{"compound": "W2MoS6", "space_group": "P1, no. 1", "system": "vanadium replacing Mo, 1 in 4", "method": "PBE+D3(BJ)", "unit-cell parameter a [Å]": 3.161, "lattice constant b [Å]": 6.209, "unit-cell parameter c [Å]": 8.368, "mean distance between the dopant and its 6 nearest neighbours [Å]": 2.349, "atomic volume change ΔΩ/Ω0 [%]": -1.230}